Simulation summary

When monoclinic InAl5N2P4 (space group Pm, monoclinic) is calculated with TPSS (remark: doubtful: it includes the strain energy of another functional's geometry), the enthalpy of mixing ΔH_mix from the Pm end members In3NP2 and Al3NP2 is 17.63 meV atom⁻¹.